r²SCAN gives Ni migration by the interstitial mechanism in Hf (space group P63/mmc) (remark: not checked against measurements; a lower path may be missing) a transition-state solution energy of Ni, highest saddle, vs. elemental bulk Ni of 1.52 eV.

optB86b-vdW on r2SCAN geometries gives Inᵢ migration in MoSi₂ (molybdenum silicide) (space group I4/mmm) (remark: not checked against measurements; may not be converged with the cell's size; a lower, disordered structure isn't counted) a transition-state solution energy of In, highest saddle, vs. elemental bulk In of 8.84 eV.

r²SCAN predicts that Inᵢ migration in TaN (tantalum nitride) (space group P6̄2m) (remark: not checked against measurements; may not be converged with the cell's size) has a transition-state solution energy of In, highest saddle, vs. elemental bulk In of 14.88 eV.

RPBE on r2SCAN geometries predicts that Snᵢ migration in ZrB₂ (zirconium boride) (space group P6/mmm) (remark: not checked against measurements; may not be converged with the cell's size; a lower path may be missing) has a transition-state solution energy of Sn, highest saddle, vs. elemental bulk Sn of 15.19 eV.

PBEsol on r2SCAN geometries predicts that Cr migration by the interstitial mechanism in Ti (space group P63/mmc) (remark: not checked against measurements; a lower path may be missing) has a transition-state solution energy of Cr, highest saddle, vs. elemental bulk Cr of 2.07 eV.

r²SCAN gives Irᵢ migration in Ta (space group Im3̄m) (remark: not checked against measurements) a transition-state solution energy of Ir, highest saddle, vs. elemental bulk Ir of 2.60 eV.

RPBE on r2SCAN geometries predicts that Na migration by the interstitial mechanism in HfB2 (space group P6/mmm) (remark: not checked against measurements; may not be converged with the cell's size) has a transition-state solution energy of Na, highest saddle, vs. elemental bulk Na of 13.37 eV.

optB86b-vdW on r2SCAN geometries gives Liᵢ migration in Nb (space group Im3̄m) (remark: not checked against measurements) a transition-state solution energy of Li, highest saddle, vs. elemental bulk Li of 3.54 eV.

PBEsol on r2SCAN geometries gives Ir migration by the interstitial mechanism in Zr (space group P63/mmc) (remark: not checked against measurements; a lower path may be missing) a transition-state solution energy of Ir, highest saddle, vs. elemental bulk Ir of 0.61 eV.

r²SCAN gives Beᵢ migration in WSi₂ (tungsten silicide) (space group I4/mmm) (remark: not checked against measurements; may not be converged with the cell's size) a transition-state solution energy of Be, highest saddle, vs. elemental bulk Be of 5.47 eV.